{"compound": "interstitial H in amorphous In-Sn-Zn oxide (In:Sn:Zn = 3:1:2)", "system": "mean over samples", "method": "HISS + transition-state theory with r²SCAN prefactors", "remark": "a learned potential made the glass; the activation energy is too high, to judge by measurements on In-Ga-Zn oxides", "log10 of the defect's diffusivity in cm²/s (charge +1, at 100 °C)": -17.3, "log10 of the defect's diffusivity in cm²/s (charge +1, at 200 °C)": -14.0, "log10 of the defect's diffusivity in cm²/s (charge +1, at 300 °C)": -11.9, "log10 of the defect's diffusivity in cm²/s (charge +1, at 400 °C)": -10.4}
{"compound": "oxygen vacancy in amorphous indium–gallium oxide (In:Ga atomic ratio 2:1)", "system": "realization no. 7 of the 180-atom cell", "method": "HSE06 (relaxed in HSE06) + transition-state theory with r²SCAN prefactors", "remark": "a learned potential made the glass; not checked against measurements; corrected for the glass's own relaxation", "log10 of the defect's diffusivity in cm²/s (charge +2, at 300 °C)": -12.3, "log10 of the defect's diffusivity in cm²/s (charge +2, at 400 °C)": -10.6}
{"compound": "hydrogen interstitial defect in a-In-Ga-O, In/Ga = 1/1", "system": "realization no. 5 of the 180-atom cell", "method": "r²SCAN + transition-state theory", "remark": "a learned potential made the glass; the activation energy is too high, to judge by measurements", "log10 of the defect's diffusivity in cm²/s (charge +1, at 100 °C)": -16.0, "log10 of the defect's diffusivity in cm²/s (charge +1, at 200 °C)": -13.0, "log10 of the defect's diffusivity in cm²/s (charge +1, at 300 °C)": -11.0, "log10 of the defect's diffusivity in cm²/s (charge +1, at 400 °C)": -9.6}
{"compound": "V_O in amorphous In-Ga-Zn-O (In:Ga:Zn = 2:1:2 at. ratio)", "system": "realization no. 6 of the 161-atom cell", "method": "HSE06 (relaxed in HSE06) + transition-state theory with r²SCAN prefactors", "remark": "a learned potential made the glass; not checked against measurements; corrected for the glass's own relaxation", "log10 of the defect's diffusivity in cm²/s (charge +2, at 300 °C)": -16.5}
{"compound": "interstitial H in amorphous Sn-Zn oxide (Sn:Zn = 1:2)", "system": "154-atom sample no. 1", "method": "r²SCAN + transition-state theory", "remark": "a learned potential made the glass; the activation energy is too high, to judge by measurements on In-Ga-Zn oxides", "log10 of the defect's diffusivity in cm²/s (charge +1, at 100 °C)": -17.9, "log10 of the defect's diffusivity in cm²/s (charge +1, at 200 °C)": -14.8, "log10 of the defect's diffusivity in cm²/s (charge +1, at 300 °C)": -12.7, "log10 of the defect's diffusivity in cm²/s (charge +1, at 400 °C)": -11.3}
{"compound": "H at an interstitial site in amorphous In-Si-Zn oxide (In:Si:Zn = 3:1:2 at. ratio)", "system": "realization no. 3 of the 145-atom cell", "method": "DD-PBE0 + transition-state theory with r²SCAN prefactors", "remark": "a learned potential made the glass; the activation energy is too high, to judge by measurements on In-Ga-Zn oxides", "log10 of the defect's diffusivity in cm²/s (charge +1, at 100 °C)": -17.0, "log10 of the defect's diffusivity in cm²/s (charge +1, at 200 °C)": -13.9, "log10 of the defect's diffusivity in cm²/s (charge +1, at 300 °C)": -11.8, "log10 of the defect's diffusivity in cm²/s (charge +1, at 400 °C)": -10.3}
{"compound": "H at an interstitial site in amorphous In-W-Zn oxide (In:W:Zn = 3:1:2 at. ratio)", "system": "realization no. 1 of the 155-atom cell", "method": "DD-PBE0 + transition-state theory with r²SCAN prefactors", "remark": "a learned potential made the glass; the activation energy is too high, to judge by measurements on In-Ga-Zn oxides", "log10 of the defect's diffusivity in cm²/s (at 100 °C, Fermi level at the conduction band minimum, with trapping at charge -1)": -23.6, "log10 of the defect's diffusivity in cm²/s (at 200 °C, Fermi level at the conduction band minimum, with trapping at charge -1)": -18.7, "log10 of the defect's diffusivity in cm²/s (at 300 °C, Fermi level at the conduction band minimum, with trapping at charge -1)": -15.6, "log10 of the defect's diffusivity in cm²/s (at 400 °C, Fermi level at the conduction band minimum, with trapping at charge -1)": -13.4}
{"compound": "interstitial H in amorphous In-Ti oxide (In:Ti = 5:1)", "system": "155-atom sample no. 2", "method": "HSE06 (relaxed in HSE06) + transition-state theory with r²SCAN prefactors", "remark": "a learned potential made the glass; the activation energy is too high, to judge by measurements on In-Ga-Zn oxides", "log10 of the defect's diffusivity in cm²/s (charge +1, at 100 °C)": -21.1, "log10 of the defect's diffusivity in cm²/s (charge +1, at 200 °C)": -16.7, "log10 of the defect's diffusivity in cm²/s (charge +1, at 300 °C)": -13.9, "log10 of the defect's diffusivity in cm²/s (charge +1, at 400 °C)": -11.8}